dissociative ionization of gaseous CHFCl into CFCl + H⁺ + 2 e⁻ by electron impact was studied in CCSD(T)//ωB97X-D3(BJ) (remark: not checked against measurements), where its reaction threshold energy from thermochemistry at 0 K equals 16.77 eV.
Within PBE0-D3(BJ)//ωB97X-D3(BJ), dissociative electron capture by gaseous BBrI to give BBr + I⁻ (remark: not checked against measurements) is found to have a reaction threshold energy from thermochemistry at 0 K of -0.65 eV.
the gas-phase dissociative electron attachment e⁻ + ZnEtI → ZnEt + I⁻ was studied in ωB97M-V//ωB97X-D3(BJ) (remark: not checked against measurements), where its reaction threshold energy from thermochemistry at 0 K equals 0.46 eV.
the gas-phase ion-pair formation e⁻ + MgCp2 → MgCp⁺ + Cp⁻ + e⁻ was studied in PBE0-D3(BJ)//ωB97X-D3(BJ) (remark: not checked against measurements), where its reaction threshold energy from thermochemistry at 0 K equals 8.22 eV.